* W2Ni8Pt (C2/m): r2SCAN electronic density of states at the Fermi level N(E<sub>F</sub>) 0.74 per eV per atom
* Hf3Co2Au (P4/mmm): r2SCAN electronic density of states at the Fermi level N(E<sub>F</sub>) 0.62 per eV per atom
* Ni<sub>7</sub>Si<sub>8</sub> (No. 10): r2SCAN electronic density of states at the Fermi level N(E<sub>F</sub>) 0.31 per eV per atom
* MoFeIr<sub>6</sub> (No. 123): r2SCAN electronic density of states at the Fermi level N(E<sub>F</sub>) 0.58 per eV per atom